Simulation summary

| compound | symmetry | theory | computed band-gap energy [eV] |
|---|---|---|---|
| MgAl(HPO4)(PO4)·2H2O | P21 | HSE06 | 7.20 |
| Mg4 Rh5 Zn1 | P4/mmm | r²SCAN | 0.00 |